r²SCAN+rVV10 predicts that monoclinic CaHg3Cd3O6(OH)Cl (#12) has a formation enthalpy of -1.2 eV/atom.
HSE06+D3 gives LuGeSe3 (R-3) a formation enthalpy of -1.2 eV/atom.
r2SCAN meta-GGA gives monoclinic Ta17Se4S3 (#6) a formation enthalpy of -0.4 eV/atom.
r2SCAN meta-GGA gives monoclinic KTi4O4N2 (#11) a formation enthalpy of -2.6 eV/atom.